DFT results

## HfSe2S(1 0 -3) surface in P21/m, No. 11
r2SCAN results
remark: perhaps lowered by a distortion
specific surface energy: 0.11 J/m2